Calculated properties

Calculations on F substituting for one Ir atom 0.7 Å beneath the stepped Ir(211) surface (fluorine relaxes away from the ideal site) with RPBE on rescaled rev-vdW-DF2 geometries (remark: the same calculation in rev-vdW-DF2 missed its lab check on pure metals; metastable, as the impurity lies lower away from the site) yield an energy to replace one iridium atom with fluorine, referred to gaseous HF less half a molecule of H₂ and to solid iridium of 2.00 eV and an energy of segregation from the corresponding site 4.6 Å deep to this site (negative if favorable) of -2.66 eV.

Calculations on substitutional Hf at the Ta site 1.3 Å below the Al-terminated Al₃Ta(110) surface with RPBE on rescaled rev-vdW-DF2 geometries (remark: the same calculation in rev-vdW-DF2 missed its lab check on pure metals) yield a substitution energy of Hf for Ta relative to bulk Hf and bulk Ta of -0.28 eV and an energy of segregation from the corresponding site 4.0 Å deep to this site (negative if favorable) of -0.14 eV.

With BEEF-vdW on rescaled rev-vdW-DF2 geometries, we obtain for substitutional Pt at the Nb site 3.3 Å below the Si-terminated NbSi₂(10-12) surface (remark: the same calculation in rev-vdW-DF2 missed its lab check on pure metals) a substitution energy of Pt for Nb relative to bulk Pt and bulk Nb of 1.17 eV and an energy of segregation from the corresponding site 4.1 Å deep to this site (negative if favorable) of -0.38 eV.

Calculations on a substitutional O atom in the top layer of Ru(10-11) (oxygen relaxes away from the ideal site) with rev-vdW-DF2 (remark: this method missed its lab check on pure metals) yield a substitution energy of O for Ru (O referenced to gas-phase H₂O minus H₂, Ru to solid Ru) of 0.49 eV and an energy of segregation from the corresponding site 4.4 Å deep to this site (negative if favorable) of -3.29 eV.

Calculations on a tetragonal WSi₂(112) slab with one atom of its terminating Si plane replaced by As with RPBE on rescaled rev-vdW-DF2 geometries (remark: the same calculation in rev-vdW-DF2 missed its lab check on pure metals) yield a substitutional impurity formation energy (μ_As set by gaseous AsH₃ minus 3/2 H₂, μ_Si by bulk solid Si) of -0.94 eV and an energy of segregation from the corresponding site 4.4 Å deep to this site (negative if favorable) of -1.39 eV.

Calculations on the Si-terminated C54 TiSi₂(111) slab with N substituted at one Si site 0.6 Å below the surface (shortest axis a, longest axis c, nitrogen relaxes out of the lattice site) with BEEF-vdW on rescaled rev-vdW-DF2 geometries (remark: the same calculation in rev-vdW-DF2 missed its lab check on pure metals; the clean surface is partly reconstructed; metastable, as a structure with a displaced host atom lies lower) yield a substitutional impurity formation energy (μ_N set by gaseous NH₃ minus 3/2 H₂, μ_Si by bulk solid Si) of 0.78 eV.

With BEEF-vdW on rescaled rev-vdW-DF2 geometries, we obtain for substitutional I at a site 5.4 Å below the Cu(100) surface (remark: the same calculation in rev-vdW-DF2 missed its lab check on pure metals) an energy to replace one copper atom with iodine, referred to gaseous HI less half a molecule of H₂ and to solid copper of 2.28 eV.

Calculations on a substitutional Hf atom in the topmost atomic layer of the stepped Rh(211) surface with RPBE on rescaled rev-vdW-DF2 geometries (remark: the same calculation in rev-vdW-DF2 missed its lab check on pure metals) yield a substitution energy of Hf for Rh relative to bulk Hf and bulk Rh of -2.30 eV and an energy of segregation from the corresponding site 4.5 Å deep to this site (negative if favorable) of -0.10 eV.

Calculations on one F atom filling a single Mo vacancy 5.0 Å beneath the Si-terminated (112) facet of tetragonal-phase MoSi₂ (fluorine relaxes away from the ideal site) with r²SCAN+rVV10 on rescaled rev-vdW-DF2 geometries (remark: the same calculation in rev-vdW-DF2 missed its lab check on pure metals) yield an energy to replace one molybdenum atom with fluorine, referred to gaseous HF less half a molecule of H₂ and to solid molybdenum of 4.51 eV.

Calculations on amorphous W₂N with one W atom replaced by Ga (mean value over the sites sampled) with RPBE on r²SCAN geometries (remark: not checked against measurements; a learned potential made the glass) yield a substitutional energy with respect to bulk gallium and bulk tungsten of -0.12 eV.

Calculations on substitutional O at the Mo site 0.6 Å below the Si-terminated Mo₃Si(110) surface (oxygen relaxes away from the ideal site) with RPBE on rescaled rev-vdW-DF2 geometries (remark: the same calculation in rev-vdW-DF2 missed its lab check on pure metals; metastable, as the impurity lies lower away from the site) yield a substitution energy of O for Mo (O referenced to gas-phase H₂O minus H₂, Mo to solid Mo) of 2.29 eV and an energy of segregation from the corresponding site 4.1 Å deep to this site (negative if favorable) of -0.90 eV.

With BEEF-vdW on rescaled rev-vdW-DF2 geometries, we obtain for substitutional O at the Ta site 3.3 Å below the Si-terminated TaSi₂(10-12) surface (oxygen relaxes away from the ideal site) (remark: the same calculation in rev-vdW-DF2 missed its lab check on pure metals) a substitution energy of O for Ta (O referenced to gas-phase H₂O minus H₂, Ta to solid Ta) of 3.72 eV and an energy of segregation from the corresponding site 4.2 Å deep to this site (negative if favorable) of -0.51 eV.

Calculations on substitutional Al at a top-layer Si site of the Si-terminated IrSi(011) surface (crystal axes b, a, c in order of increasing length) with rev-vdW-DF2 (remark: this method missed its lab check on pure metals) yield a substitution energy of Al for Si relative to bulk Al and bulk Si of -0.02 eV and an energy of segregation from the corresponding site 4.5 Å deep to this site (negative if favorable) of -0.25 eV.

With RPBE on rescaled rev-vdW-DF2 geometries, we obtain for a substitutional B atom in the topmost atomic layer of the stepped Mo(321) surface (remark: the same calculation in rev-vdW-DF2 missed its lab check on pure metals) a substitutional impurity formation energy (μ_B set by gaseous BH₃ minus 3/2 H₂, μ_Mo by bulk solid Mo) of -1.31 eV and an energy of segregation from the corresponding site 4.0 Å deep to this site (negative if favorable) of -2.46 eV.

Calculations on C filling a single Ni vacancy 4.4 Å beneath the δ-Ni₂Si(100) surface with Ni termination (shortest axis b, longest axis c, carbon relaxes out of the lattice site) with rev-vdW-DF2 (remark: this method missed its lab check on pure metals; the clean slab may be magnetic) yield a substitutional incorporation energy of C from CH₄ gas, with 2 H₂ released and the displaced Ni placed in ferromagnetic solid Ni of 4.66 eV.

With rev-vdW-DF2, we obtain for I in place of one Si atom 4.5 Å below the Si-terminated CoSi2(111) surface (remark: this method missed its lab check on pure metals; the thin clean slab is slightly more stable with its upper planes slid) an energy to replace one silicon atom with iodine, referred to gaseous HI less half a molecule of H₂ and to solid silicon of 3.29 eV and an energy of segregation from the corresponding site 6.1 Å deep to this site (negative if favorable) of -0.01 eV.

Calculations on substitutional B at the Ni site 4.0 Å below the Ni/Si-terminated NiSi(111) surface (crystal axes b, a, c in order of increasing length) with r²SCAN+rVV10 on rescaled rev-vdW-DF2 geometries (remark: the same calculation in rev-vdW-DF2 missed its lab check on pure metals) yield an E_sub (B from BH₃(g) − 3/2 H₂(g), Ni to FM bulk Ni) of 1.63 eV.

With RPBE on rescaled rev-vdW-DF2 geometries, we obtain for Zr in place of one Al atom in the top plane of the Al-terminated θ-CuAl2(001) surface (remark: the same calculation in rev-vdW-DF2 missed its lab check on pure metals) a substitution energy of Zr for Al relative to bulk Zr and bulk Al of -0.20 eV and an energy of segregation from the corresponding site 4.7 Å deep to this site (negative if favorable) of 0.31 eV.

Calculations on substitutional I at the Al site 2.2 Å below the Al/Rh-terminated RhAl(110) surface with BEEF-vdW on rescaled rev-vdW-DF2 geometries (remark: the same calculation in rev-vdW-DF2 missed its lab check on pure metals) yield an energy to replace one aluminum atom with iodine, referred to gaseous HI less half a molecule of H₂ and to solid aluminum of 5.35 eV and an energy of segregation from the corresponding site 4.3 Å deep to this site (negative if favorable) of -0.84 eV.

Calculations on the Hf_Si defect 4.4 Å beneath the Co/Si-terminated (100) surface of CoSi with BEEF-vdW on rescaled rev-vdW-DF2 geometries (remark: the same calculation in rev-vdW-DF2 missed its lab check on pure metals; the clean slab may be magnetic) yield a substitution energy of Hf for Si relative to bulk Hf and bulk Si of 1.09 eV.

Calculations on F in place of one Ru atom 1.3 Å below the Al-terminated RuAl(100) surface (F relaxes off the site) with rev-vdW-DF2 (remark: this method missed its lab check on pure metals; metastable, as the impurity lies over 1 eV lower away from the site) yield an energy to replace one ruthenium atom with fluorine, referred to gaseous HF less half a molecule of H₂ and to solid ruthenium of 2.15 eV and an energy of segregation from the corresponding site 4.3 Å deep to this site (negative if favorable) of 0.07 eV.

Calculations on the Ti_Ir defect 0.3 Å beneath the Al/Ir-terminated (110) surface of IrAl with RPBE on rescaled rev-vdW-DF2 geometries (remark: the same calculation in rev-vdW-DF2 missed its lab check on pure metals) yield a substitution energy of Ti for Ir relative to bulk Ti and bulk Ir of 0.39 eV and an energy of segregation from the corresponding site 4.4 Å deep to this site (negative if favorable) of -1.15 eV.

With rev-vdW-DF2, we obtain for Ru_Al in the surface plane of γ-TiAl(110) (Al termination) (indexed on the four-atom unit cell) (remark: this method missed its lab check on pure metals) a substitution energy of Ru for Al relative to bulk Ru and bulk Al of 0.35 eV and an energy of segregation from the corresponding site 5.5 Å deep to this site (negative if favorable) of 0.53 eV.

Calculations on amorphous W₂N with one W atom replaced by Zr (mean value over the sites sampled) with RPBE on r²SCAN geometries (remark: not checked against measurements; a learned potential made the glass) yield a substitutional energy with respect to bulk zirconium and bulk tungsten of -0.57 eV.

With RPBE on r²SCAN geometries, we obtain for amorphous Zr₆₁Ni₃₉ with one Ni atom replaced by Sb (mean value over the sites sampled) (remark: not checked against measurements; a learned potential made the glass; only 2 sites gave a value) a substitutional energy with respect to bulk antimony and bulk nickel of -0.29 eV.

Calculations on a single Ge impurity on a subsurface Co site 1.9 Å deep in ferromagnetic Co(0001) with rev-vdW-DF2 (remark: this method missed its lab check on pure metals) yield a formation energy of substitutional Ge on the Co site, referenced to solid Ge and ferromagnetic solid Co of -0.06 eV and an energy of segregation from the corresponding site 4.0 Å deep to this site (negative if favorable) of 0.19 eV.

Calculations on I in place of one W atom 4.6 Å below the W(100) surface with rev-vdW-DF2 (remark: this method missed its lab check on pure metals) yield an energy to replace one tungsten atom with iodine, referred to gaseous HI less half a molecule of H₂ and to solid tungsten of 5.14 eV.

With rev-vdW-DF2, we obtain for substitutional Ni on one Si site 3.1 Å below the Si-terminated PtSi(011) surface (shortest axis b, longest axis c, nickel relaxes out of the lattice site) (remark: this method missed its lab check on pure metals) a Ni-for-Si replacement energy (reference states: ferromagnetic solid for Ni, elemental solid for Si) of 1.15 eV and an energy of segregation from the corresponding site 5.1 Å deep to this site (negative if favorable) of 0.18 eV.